r²SCAN+U predicts that CuCoIrO₆ (P1̄, No. 2) has a d_NN(Co–O) of 1.87 Å, a d_NN(Ir–O) of 1.87 Å and a d_NN(Cu–O) of 1.96 Å.
r2SCAN meta-GGA predicts that Na₃Mn₂TiSe₆ (C2/m, No. 12) has a d_NN(Ti–Se) of 2.56 Å, a d_NN(Mn–Se) of 2.61 Å and a d_NN(Na–Se) of 2.95 Å.
r2SCAN meta-GGA gives TaCoGa5 (P4/mmm) a d_NN(Co–Ga) of 2.41 Å, a d_NN(Ga–Ga) of 2.57 Å and a d_NN(Ta–Ga) of 2.79 Å.
r2SCAN meta-GGA predicts that Ru4AlGe3 (P4/mmm) has a d_NN(Ru–Ge) of 2.54 Å and a d_NN(Ru–Al) of 2.62 Å.
r²SCAN+rVV10 gives SbCl3F2 (I-4) a d_NN(Sb–F) of 1.88 Å and a d_NN(Sb–Cl) of 2.29 Å.
r2SCAN meta-GGA predicts that Y₂AuSi₂ (C2/m, No. 12) has a d_NN(Si–Si) of 2.43 Å, a d_NN(Au–Si) of 2.53 Å and a d_NN(Y–Si) of 2.97 Å.
r²SCAN+rVV10 gives Am₃AsSe₂ (Immm, No. 71) a d_NN(Am–As) of 2.96 Å and a d_NN(Am–Se) of 2.98 Å.
r²SCAN+rVV10 gives BaY₂Te₄ (Pnma, No. 62) a d_NN(Y–Te) of 3.04 Å and a d_NN(Ba–Te) of 3.53 Å.
r2SCAN meta-GGA predicts that Sc3CoSn2 (Pnma) has a d_NN(Co–Sn) of 2.59 Å and a d_NN(Sc–Co) of 2.63 Å.
r²SCAN+rVV10 gives Rb₂NpS₃ (C2/m, No. 12) a d_NN(Np–S) of 2.74 Å and a d_NN(Rb–S) of 3.13 Å.
r2SCAN meta-GGA gives MnNiSb₄ (P2/m, No. 10) a d_NN(Ni–Sb) of 2.54 Å and a d_NN(Mn–Sb) of 2.71 Å.
r2SCAN meta-GGA predicts that ZrTiGe (I4/mmm) has a d_NN(Ti–Ti) of 2.72 Å, a d_NN(Ti–Ge) of 2.73 Å and a d_NN(Zr–Ge) of 2.81 Å.